compound, system, method, remark, result
an In dangling bond (backed by two As and one O) near the interface of HfO2 on In-terminated InAs(001), "0.3 Å into the InAs from interface 1, the upper cation-terminated (001) face of InAs against HfO2, total charge 0, reaction: among the atoms of In• + HF, a step that breaks As-In and F-H and forms As-H", RPBE, one path at one site in one model; a more direct path may be much lower; not checked against measurements, forward reaction barrier 0.46 eV; activation energy of the reverse reaction 0.76 eV
native O atom near the interface of GeO₂ on Ge(001), "0.8 Å into the Ge from interface 2, total charge +1, reaction: H in a bond of the channel → H on the interface's O", DFT-HSE06, one path at one site in one model; the bonds that change differ from those named; not checked against measurements, forward reaction barrier 1.24 eV; activation energy of the reverse reaction 2.27 eV; energy change of the reaction (products minus reactants) -1.03 eV
a Si dangling bond (backed by two O and one Si) near the interface of SiO2 on Si(001) (model 2), "0.9 Å into the amorphous SiO2 from interface 1, total charge 0, reaction: Si-F → bare Si + F in a nearby bond", DFT-HSE06, one path at one site in one model; a route with other bond changes is lower; not checked against measurements, forward reaction barrier 3.13 eV
As dangling bond (back-bonded to two Ga) near the Al₂O₃/As-terminated GaAs(001) interface, "0.7 Å into the GaAs from interface 1, the upper As-terminated (001) face of GaAs against Al2O3, total charge 0, reaction: among the atoms of As• + HCl, a step that breaks Cl-H and forms As-H and Al-Cl", r2SCAN+rVV10, one path at one site in one model; a more direct path may be much lower; not checked against measurements, forward reaction barrier 0.18 eV
"germanium dangling bond with two Ge neighbors and one O neighbor, near the interface between Ge(001) and Al₂O₃", "0.3 Å into the Ge from interface 2, the lower (001) face of Ge against Al2O3, total charge 0, reaction: Ge-H + H2O → Ge-OH + H2", HISS, one path at one site in one model; not checked against measurements, forward reaction barrier 1.94 eV; activation energy of the reverse reaction 0.96 eV; energy change of the reaction (products minus reactants) 0.99 eV
O vacancy in the near-interface region of amorphous SiO₂ on a single MoS₂ layer, "2.5 Å into the amorphous SiO2 from interface 1, total charge 0, reaction: Si-Si + HCl → Si-Cl + H-Si", RPBE, one path at one site in one model; not checked against measurements, forward reaction barrier 1.11 eV; activation energy of the reverse reaction 2.73 eV; energy change of the reaction (products minus reactants) -1.62 eV
"near-interface Si dangling bond backed by three O, SiO₂ on Si₀.₅Ge₀.₅(001) strained to Si", "3.6 Å into the amorphous SiO2 from interface 2, total charge 0, reaction: Si-H + H′2 → Si-H′ + HH′", r2SCAN+rVV10, one path at one site in one model; an end point may not be fully relaxed; the same calculation in HSE06 missed its lab check, forward reaction barrier 2.34 eV
"O vacancy near the SiO₂/Si₀.₇₅Ge₀.₂₅(001) interface, with Si₀.₇₅Ge₀.₂₅ strained to Si", "5.7 Å into the amorphous SiO2 from interface 1, total charge 0, reaction: Si-Si + a free H atom → Si• + H-Si, or a bridge of H", DFT-r2SCAN, one path at one site in one model; the start is hardly a minimum; not checked against measurements, forward reaction barrier 0.00 eV; energy change of the reaction (products minus reactants) -1.70 eV
regular Hf-O bond in the near-interface region of HfO₂ on the (0001) surface of GaN, "1.4 Å into the amorphous HfO2 from interface 1, the Ga face, (0001), of GaN against HfO2, total charge 0, reaction: among the atoms of Hf-O + H2, a step that breaks H-H and forms O-H, Hf-H and Hf-H", DFT-HSE06, one path at one site in one model; a more direct path may be much lower; not checked against measurements, forward reaction barrier 0.93 eV; activation energy of the reverse reaction 1.06 eV
O vacancy near the o-Hf₀.₅Zr₀.₅O₂(100)/a-SiO₂ interface, "5.0 Å into the amorphous SiO2 from interface 1, total charge 0, reaction: Si-Si + HF → Si-F + H-Si", RPBE, one path at one site in one model; may include a change elsewhere in the stack; not checked against measurements, forward reaction barrier 1.51 eV; activation energy of the reverse reaction 2.87 eV; energy change of the reaction (products minus reactants) -1.36 eV
nitrogen vacancy (V_N) in the vicinity of the Al₂SiO₅/GaN(0001) interface, "4.1 Å into the GaN from interface 1, the Ga face, (0001), of GaN against Al2SiO5, total charge +1, reaction: the N vacancy + H2 → 2 H on its cations", DFT-HSE06, "one path at one site in one model; the H2 is bound to the site; the climb out of an intermediate well exceeds this barrier; more than one step, with one saddle converged; not checked against measurements", forward reaction barrier 0.06 eV
V_O defect in the interface region of a-Al₂O₃ on a-SiO₂, "0.9 Å into the amorphous SiO2 from interface 1, total charge 0, reaction: Si-Si + a free H atom → Si• + H-Si, or a bridge of H", LC-ωPBE, one path at one site in one model; the reactants have a lower arrangement; not checked against measurements, forward reaction barrier 0.11 eV; energy change of the reaction (products minus reactants) -0.22 eV
"three-coordinated Si defect (2 × N, 1 × O neighbors) near the interface of Si(001) with Si₂N₂O", "3.4 Å into the amorphous Si2N2O from interface 2, total charge 0, reaction: Si• + HF → Si-F + H", DFT-r2SCAN, "one path at one site in one model; the released atom ends up bonded, not free; an end point may not be fully relaxed; the climb out of an intermediate well exceeds this barrier; more than one step, with one saddle converged; the reactants have a lower arrangement; not checked against measurements", forward reaction barrier 0.93 eV
V_O defect in the interface region of a-La₂O₃ on a-SiO₂, "0.8 Å into the amorphous La2O3 from interface 2, total charge +1, reaction: H in the O vacancy → the vacancy + H on a nearby anion", DFT-r2SCAN, one path at one site in one model; not checked against measurements, forward reaction barrier 1.45 eV; activation energy of the reverse reaction 0.40 eV; energy change of the reaction (products minus reactants) 1.05 eV
a Si dangling bond (backed by three C) near the interface of nitrided SiO2 on the polar faces of 4H-SiC, "0.7 Å into the 4H-SiC from interface 1, the Si face, (0001), of 4H-SiC against nitrided SiO2, total charge 0, reaction: Si-H → H in one of that atom's back bonds", DFT-r2SCAN, one path at one site in one model; the same calculation in HSE06 missed its lab check, forward reaction barrier 3.34 eV; activation energy of the reverse reaction 0.11 eV; energy change of the reaction (products minus reactants) 3.23 eV
an O vacancy near the interface of HfO2/SiO2 on Si0.5Ge0.5(001) strained to Si, "0.3 Å into the Si0.5Ge0.5 from interface 1, the upper (001) face of Si0.5Ge0.5 against SiO2, total charge 0, reaction: Si-Si + HF → Si-F + H-Si", RPBE, "one path at one site in one model; an end point may not be fully relaxed; more than one step, with one saddle converged; the path dips below its start; not checked against measurements", forward reaction barrier 0.90 eV
V_O defect in the interface region of HfO₂ on Si(001), "2.7 Å into the amorphous HfO2 from interface 1, the upper (001) face of Si against HfO2, total charge +1, reaction: H in the O vacancy → the vacancy + H on a nearby anion", HISS, one path at one site in one model; not checked against measurements, forward reaction barrier 2.86 eV; activation energy of the reverse reaction 1.05 eV; energy change of the reaction (products minus reactants) 1.81 eV
a regular Ga-O bond near the interface of SiO2 on the polar faces of GaN, "0.0 Å into the GaN from interface 1, the Ga face, (0001), of GaN against SiO2, total charge 0, reaction: among the atoms of Ga-O + HF, a step that breaks Ga-O, Ga-F and O-H and forms Ga-F, Ga-O and O-H", HISS, one path at one site in one model; a more direct path may be much lower; not checked against measurements, forward reaction barrier 0.56 eV; activation energy of the reverse reaction 1.26 eV